First-principles data

compound & symmetry & case & functional & remark & result \\
\hline
hexagonal Ti & P6$_{3}$/mmc, hexagonal & randomly located nitrogen interstitial defects (N_i), 3.1 for every 100 atomic sites of the perfect crystal & DFT-PBEsol & - & typical N–N NN distance 4.89 Å; typical separation of N from its nearest Ti neighbour 2.04 Å; typical Ti–Ti NN distance 2.83 Å \\
amorphous Ta$_{54}$C$_{36}$N$_{10}$ (a-Ta$_{54}$C$_{36}$N$_{10}$) & - & melt-and-quench method & DFT-PBEsol & some light atoms bonded to each other; one sample is partly crystalline; a learned potential made the glass & typical spacing between each nitrogen atom and the closest other nitrogen atom 2.94 Å; typical separation between each N atom and its closest C atom 2.78 Å; typical separation between each N atom and its closest Ta atom 2.07 Å; typical spacing between each carbon atom and the closest other carbon atom 2.83 Å; typical separation between each C atom and its closest Ta atom 2.11 Å; typical spacing between each tantalum atom and the closest other tantalum atom 2.85 Å \\
cubic IrAl & Pm-3m, cubic & randomly located nitrogen interstitial defects (N_i), concentration of 2.8 per 100 lattice sites, starting from the MLIP-selected site & DFT-PBEsol & the interstitials may not be on their most stable site; many interstitials left their starting site & typical N–N NN distance 3.85 Å; typical separation of N from its nearest Al neighbour 1.86 Å; typical separation of N from its nearest Ir neighbour 1.99 Å; typical Al–Al NN distance 2.94 Å; typical separation of Al from its nearest Ir neighbour 2.54 Å; typical Ir–Ir NN distance 2.96 Å \\
amorphous Ta2N & - & melt-quenched & DFT-PBEsol & a learned potential made the glass & typical spacing between each nitrogen atom and the closest other nitrogen atom 2.75 Å; typical separation between each N atom and its closest Ta atom 2.06 Å; typical spacing between each tantalum atom and the closest other tantalum atom 2.78 Å \\
amorphous W$_{54}$Si$_{36}$N$_{10}$ (a-W$_{54}$Si$_{36}$N$_{10}$) & - & melt-and-quench method & DFT-PBEsol & a learned potential made the glass & typical spacing between each nitrogen atom and the closest other nitrogen atom 2.72 Å; typical separation between each N atom and its closest Si atom 2.76 Å; typical separation between each N atom and its closest W atom 2.02 Å; typical spacing between each silicon atom and the closest other silicon atom 2.51 Å; typical separation between each Si atom and its closest W atom 2.49 Å; typical spacing between each tungsten atom and the closest other tungsten atom 2.68 Å \\
Ta & Im-3m & randomly placed interstitial N atoms, 12.0 per 100 lattice sites & DFT-PBEsol & - & typical N–N NN distance 3.69 Å; typical separation of N from its nearest Ta neighbour 2.01 Å; typical Ta–Ta NN distance 2.76 Å \\
cubic W & Im-3m, cubic & randomly located nitrogen interstitial defects (N_i), 3.0 for every 100 atomic sites of the perfect crystal & DFT-PBEsol & - & typical N–N NN distance 4.43 Å; typical separation of N from its nearest W neighbour 1.93 Å; typical W–W NN distance 2.70 Å \\
cubic TiN & Fm-3m, cubic & randomly distributed N vacancies, concentration 12% on the nitrogen sublattice, 5.8 per 100 sites overall & DFT-PBEsol & - & typical N–N NN distance 2.96 Å; typical separation of N from its nearest Ti neighbour 2.05 Å; typical Ti–Ti NN distance 2.89 Å \\
tetragonal W$_{2}$N & I4$_{1}$/amd, tetragonal & randomly distributed N vacancies, concentration 36% on the nitrogen sublattice, 12.0 per 100 sites overall & DFT-PBEsol & - & typical N–N NN distance 2.79 Å; typical separation of N from its nearest W neighbour 2.09 Å; typical W–W NN distance 2.71 Å \\
cubic Mo & Im-3m, cubic & randomly located nitrogen interstitial defects (N_i), 3.0 for every 100 atomic sites of the perfect crystal & DFT-PBEsol & - & typical N–N NN distance 4.30 Å; typical separation of N from its nearest Mo neighbour 1.95 Å; typical Mo–Mo NN distance 2.67 Å \\
amorphous Cu$_{65}$N$_{35}$ (a-Cu$_{65}$N$_{35}$) & - & melt-and-quench method & DFT-PBEsol & some light atoms bonded to each other; partly a metal with trapped N2 molecules; its elements have begun to separate, so it may depend on the cell's size; not fully relaxed; a learned potential made the glass & typical spacing between each nitrogen atom and the closest other nitrogen atom 1.69 Å; typical separation between each N atom and its closest Cu atom 1.90 Å; typical spacing between each copper atom and the closest other copper atom 2.43 Å \\